First-principles data

InGa2PAs2 (P3m1), neutral In vacancy (site 1 of 2), 36-atom cell; r²SCAN+D4 (remark: doubtful); net spin moment of the cell: 0.252 μB; largest spin moment on one atom: 0.056 μB
dicobalt titanate (Co2TiO4) (#74), Zr_{Ti} center, 1/4 substitution; r²SCAN+rVV10 (remark: not the ground state); net spin moment of the cell: 24 μB; largest spin moment on one atom: 2.627 μB
Ba2TlNbO6 (#148), neutral V_{Ba} center, 40-atom simulation cell; r2SCAN; net spin moment of the cell: 2 μB; largest spin moment on one atom: 0.129 μB
RbKAuP (#38), Ge_{P} center (6-fold site), 1/8 substitution; PBEsol; net spin moment of the cell: 1 μB; largest spin moment on one atom: 0.198 μB
Gd2ZnO4 (C2/m), Ag substituting for Zn, 1 in 4; PBEsol (remark: doubtful); net spin moment of the cell: 55 μB
Cm3CdO4 (R-3m), neutral Cm-on-Cd antisite, 32-atom cell; HSE12; net spin moment of the cell: 7.341 μB; largest spin moment on one atom: 6.574 μB
Mo2SSe2Te (P-6m2), neutral Mo-on-Se antisite (site 1 of 2), 36-atom cell; rVV10 (remark: doubtful: the moment doesn't fit the electron count, so bands are partly filled on this k-mesh); net spin moment of the cell: 1.134 μB; largest spin moment on one atom: 0.577 μB
In8PAs7 (#38), Fe_{In} center (site 3 of 5), 1/16 substitution; r²SCAN+rVV10; net spin moment of the cell: 5 μB; largest spin moment on one atom: 3.597 μB
inverse trirutile Cr2WO6 (P42/mnm), neutral W-on-Cr antisite, 36-atom cell; r2SCAN (remark: not the ground state; doubtful: the moment doesn't fit the electron count, so bands are partly filled on this k-mesh); net spin moment of the cell: 20.28 μB; largest spin moment on one atom: 2.578 μB
LN-type zinc metatitanate, Gd_{Ti} center, 1/8 substitution; PBEsol+SOC; net spin moment of the cell: 6.021 μB; largest spin moment on one atom: 6.660 μB; largest orbital moment on one atom, in size: 0.006 μB
Al2V2O7 (#15), neutral Vac_{O} center (site 3 of 4), 44-atom simulation cell; PBEsol; net spin moment of the cell: 10 μB; largest spin moment on one atom: 1.185 μB
LiYW2O8 (P2/c), neutral W-on-Y antisite, 48-atom cell; r2SCAN; net spin moment of the cell: 3 μB
zinc blende boron nitride, Co_{B} center, dopant: Co, 12.5%; TASK; net spin moment of the cell: 1.998 μB; largest spin moment on one atom: 1.645 μB
SnSb2Te4 (#166), Mo_{Sb} center, 1/8 substitution; r2SCAN; net spin moment of the cell: 3 μB; largest spin moment on one atom: 2.374 μB
tetragonal SnTiO3, Al_{Sn} center, 1/8 substitution; r2SCAN (remark: doubtful); net spin moment of the cell: 1 μB
copper(II) metasilicate (CuSiO3) (#51), Ge_{O} center (2-fold site), 1/24 substitution; TM (remark: not the ground state; doubtful: the moment doesn't fit the electron count, so bands are partly filled on this k-mesh); net spin moment of the cell: 5.596 μB; largest spin moment on one atom: 0.667 μB
SrZn2F6 (#162), neutral V_{F} center, 27-atom simulation cell; LDA (remark: doubtful: a missing or small moment may come from starting with too little spin, or none); net spin moment of the cell: 0.000 μB; largest spin moment on one atom: 0.000 μB
2H-silver nickel oxide (#194), neutral F_{i} center, 32-atom simulation cell; HSE06; net spin moment of the cell: 9 μB
scheelite-type SrMoO4 (I41/a), Ga substituting for Mo, 1 in 4; r2SCAN; net spin moment of the cell: 3 μB; largest spin moment on one atom: 0.624 μB
NiAg2Cu5 (#160), Li_{Cu} center (site 2 of 5), dopant: Li, 5%; r²SCAN+rVV10 (remark: doubtful); net spin moment of the cell: 1.871 μB
Cd6STe5 (#156), Ag_{Cd} center (site 4 of 6), 1/18 substitution; PBEsol+D3(BJ) (remark: doubtful: the moment doesn't fit the electron count, so bands are partly filled on this k-mesh); net spin moment of the cell: 0.521 μB; largest spin moment on one atom: 0.085 μB
B8 barium monoxide, Br_{O} center, dopant: Br, 6.25%; HSE06 (remark: doubtful); net spin moment of the cell: 0.250 μB; largest spin moment on one atom: 0.004 μB
alpha-nickel(II) molybdate (#12), Li_{Mo} center (site 1 of 2), 1/4 substitution; PBEsol; net spin moment of the cell: 7 μB; largest spin moment on one atom: 1.490 μB
AgPb2ClBr4 (#12), Bi_{Pb} center, 1/6 substitution; SCAN+rVV10; net spin moment of the cell: 1 μB; largest spin moment on one atom: 0.430 μB